At the r2SCAN with independent particles and HSE06's gap, at long wavelengths level, monoclinic Ir8K15O30Sc7 (C2/m) (gap: HSE06, wavelength: 589, thickness: 500) shows a zero-frequency IPA refractive index n(0) of 2.06 and an IPA birefringence Δn(0) in the static limit of 0.165.

At the r2SCAN+U+rVV10 level, NaNiCoO4 (P2/m) (no spin) shows a formation energy per atom of -1.2 eV atom⁻¹.

At the r2SCAN meta-GGA level, the cubic tin ditelluride(111) surface (Pa-3) shows a surface energy of 0.1 J/m².

At the r2SCAN meta-GGA level, Zr2AlSi3 (Amm2) shows a formation energy per atom of -0.6 eV atom⁻¹.

At the r2SCAN+rVV10 level, the orthorhombic CuNaSnTe2(100) surface (Pnma) shows a surface energy of 0.3 J/m².

At the HSE06 hybrid DFT level, monoclinic Al3CuLa4O12 (P2_1/c) shows a calculated E_g of 2.2 eV.

At the HSE06 hybrid DFT level, tetragonal Ag2BeGeSe4 (I-4) shows a calculated E_g of 1.7 eV.

According to r2SCAN meta-GGA, cubic Co27Mn26Th (Pm-3m) has a net magnetic moment μ of 2.1 μB per atom.